Calculated properties

LDA run on Ta3NbN4 (Imm2), +1% biaxial strain in the (010) plane finished: density of states within about 0.2 eV of the Fermi level = 0.058 states/eV per atom
HSE06 run on HgZnSSe (P2/m), on the lattice of CdZnSSe finished: density of states within about 0.2 eV of the Fermi level = 0.206 states/eV per atom
r2SCAN run on ZrTi2Pt2NiGe3 (P1), P1-ordered, unlike-pair fraction 50% finished: formation energy = -0.9 eV per atom
PBEsol run on SbNi8CuSn2 (P3m1) finished: volume = 13 Å³ per atom